Computed values

Cs1 O6 U2 [Imma, #74] was studied in HSE, where its largest absolute integrated magnetization in any U atomic sphere equals 0.88 Bohr magnetons.

Within HSE, Ca1 Cu1 F6 [C2/m, #12] is found to have a largest absolute integrated magnetization in any Cu atomic sphere of 0.57 Bohr magnetons and a largest absolute integrated magnetization in any F atomic sphere of 0.12 Bohr magnetons.

Within HSE, Ac1 Mn2 O8 Sr3 [Amm2, #38] is found to have a largest absolute integrated magnetization in any Mn atomic sphere of 3.11 Bohr magnetons.

Within HSE, Ag1 F6 Fe1 Tl2 [R3̄, #148] is found to have a largest absolute integrated magnetization in any Fe atomic sphere of 4.11 Bohr magnetons.

Mn1 O5 Zn4 [Cm, #8] was studied in HSE, where its largest absolute integrated magnetization in any Mn atomic sphere equals 4.02 Bohr magnetons.

Ca1 Mn3 O13 P3 [P2₁/m, #11] was studied in HSE, where its largest absolute integrated magnetization in any Mn atomic sphere equals 3.39 Bohr magnetons.

In2 O5 V1 [Cmcm, #63] was studied in HSE, where its largest absolute integrated magnetization in any V atomic sphere equals 0.79 Bohr magnetons.

Within HSE, Co1 O6 Sb1 Zr1 [P4₂nm, #102] is found to have a largest absolute integrated magnetization in any Co atomic sphere of 3.15 Bohr magnetons and a largest absolute integrated magnetization in any O atomic sphere of 0.11 Bohr magnetons.